Simulation summary

When Heusler PrAu₂In is calculated with r2SCAN, the density of states within about 0.2 eV of the Fermi energy is 2.069 states/eV per atom, the average vF is 1.836 10⁵ m/s, the spin polarization near EF is 73.42 % and the highest spin magnetic moment among all atomic sites is 2.168 μ_B.
We ran LDA on tetragonal Mg₄AgGa₅ (No. 123) (remark: doubtful) and found that its density of states within about 0.2 eV of the Fermi energy is 0.311 states/eV per atom.
When cubic CaYPt₂ (No. 225) is calculated with HSE06, the density of states within about 0.2 eV of the Fermi energy is 0.380 states/eV per atom and the average vF is 9.293 10⁵ m/s.
We ran MVS on the (100) surface of SrMg2InGe (I4mm) (9.1 Å film) (remark: doubtful) and found that its density of states within about 0.2 eV of the Fermi energy is 0.292 states/eV per atom.
We ran WC on orthorhombic TaW₃ (010) (No. 71) (9.0 Å film) and found that its density of states within about 0.2 eV of the Fermi energy is 0.678 states/eV per atom.
When cubic PdCuAl₂ (110) (No. 225) (6.4 Å film) is calculated with PBEsol (remark: doubtful), the density of states within about 0.2 eV of the Fermi energy is 0.382 states/eV per atom.
When cubic RuPtZnAl (110) (No. 216) (12.7 Å film) is calculated with HSE06 (remark: doubtful), the density of states within about 0.2 eV of the Fermi energy is 0.299 states/eV per atom.
When the (11-20) surface of ScAuSi (P-6m2) (6.3 Å film) is calculated with PBEsol, the density of states within about 0.2 eV of the Fermi energy is 0.548 states/eV per atom.